Formula; Case; Method; Result
the Σ9 (114)[1-10] symmetric tilt grain boundary in bcc Mo; pulled along its normal at 0 K with the lateral lattice held, 36-site bicrystal 4.5 Å across at its narrowest with boundaries 14 Å apart, 450 eV cutoff, strain counted from the clean bicrystal's length, tension positive; DFT-PBEsol; "axial stress at an applied strain of 0% 0.2 GPa; axial stress at an applied strain of 3% 10.2 GPa; axial stress at an applied strain of 6% 18.5 GPa; axial stress at an applied strain of 9% 24.8 GPa; axial stress at an applied strain of 12% 29.0 GPa; axial stress at an applied strain of 13.5% 29.6 GPa"
Σ5 (310)[001] symmetric tilt grain boundary in fcc Cu; tension ⊥ GB, T = 0 K, fixed lateral cell, 40-site bicrystal, min. width 3.6 Å, GB–GB distance 12 Å, E_cut 450 eV, ε vs. clean bicrystal length, tension > 0; RPBE; axial stress at an applied strain of 15.75% 12.6 GPa